Formula, Case, Theory, Remark, Result
"fluorinated bixbyite In2O3(111), F areal density 3.4 × 10¹⁴ cm⁻²", "ligand transfer F* + GaCl3 → Cl* + GaFCl2, which hands Cl to a top In atom (originally bonded to 3 O and 3 F), 1.78 nm² surface cell", r2SCAN+rVV10, -, net Bader charge on the reacting In atom at the saddle point 1.96 e; net Bader charge on the reacting F atom at the saddle point -0.79 e; net Bader charge on the reacting Ga atom at the saddle point 1.84 e; net Bader charge on the reacting Cl atom at the saddle point -0.61 e
bare InAs(110), "etch step *InBr + Br2(g) → *InBr-Br + Br (on 1 As), where Br is shared with In (Br2 splitting its Br-Br bond; once the site has reacted with 1 Br2), 1.57 nm² cell", r2SCAN+rVV10, the saddle covers only a later part of the step, net Bader charge on the reacting In atom at the saddle point 0.82 e; net Bader charge on the reacting As atom at the saddle point -0.61 e
otherwise bare InP(110), "reaction H2(g) + CH3* → H* + CH4(g) (exchange with a surface group; the molecule's H atom bonds to the surface group's C atom, and the rest of the molecule stays on the surface) at a surface In atom, H on an adjacent P, 1.47 nm² surface cell", r2SCAN+rVV10, -, q_Bader of the reacting In atom at the TS 1.04 e; q_Bader of the reacting C atom at the TS -0.41 e